DFT results

Compound, Symmetry, Case, Theory, Remark, Result
PdAg3N, #221, -, HSE12s+SOC, -, average DOS within approximately ±0.2 eV of the Fermi level 0.045 states/eV per atom
Lu3ZrO, Pm-3m, -, LDA, -, average DOS within approximately ±0.2 eV of the Fermi level 1.092 states/eV per atom
Ti4Mg3, #191, -, rMS-RPBEl, -, average DOS within approximately ±0.2 eV of the Fermi level 1.566 states/eV per atom
InAl2P3, #71, -, PBEsol, -, average DOS within approximately ±0.2 eV of the Fermi level 0.431 states/eV per atom
PtCuIn4, I422, -, r²SCAN+rVV10, doubtful, average DOS within approximately ±0.2 eV of the Fermi level 0.354 states/eV per atom
HfZrRu2Sn2, #115, -, HSE06, -, average DOS within approximately ±0.2 eV of the Fermi level 1.262 states/eV per atom
Ta2CoAl3, #166, +1% uniaxial strain along [11-20], PBEsol, -, average DOS within approximately ±0.2 eV of the Fermi level 0.788 states/eV per atom; E_strain 1.252 meV per atom; stress along the uniaxial loading direction (positive for tension) 2.729 GPa
MnP-type nickel monosilicide, #62, -, HSE12, -, average DOS within approximately ±0.2 eV of the Fermi level 0.184 states/eV per atom